First-principles data

With r2SCAN+U, we obtain for Ni8Cr2O11 (nickel chromium oxide) [P-1, #2] a density of 6.26 g/cm³ and an energy above the lowest-energy combination of other phases of 34 meV per atom.
With r2SCAN+D4, we obtain for Hf4Bi2P3 (hafnium bismuth phosphide) [P6_3/mmc, #194] a density of 10.25 g/cm³ and a D(E_F) of 0.218 per eV per atom.
Calculations on CaIr intermetallic [I4_1/amd, #141] with DFT (r2SCAN) yield a density of 7.96 g/cm³, an energy above the lowest-energy combination of other phases of 70 meV per atom, a cohesive energy (E_coh) of 4.99 eV/atom and a D(E_F) of 0.30 per eV per atom.
Calculations on Sn12Ge4Si [Fd-3m, #227] with DFT (r2SCAN) yield a density of 4.76 g/cm³, an energy above the lowest-energy combination of other phases of 77 meV per atom and a cohesive energy (E_coh) of 3.38 eV/atom.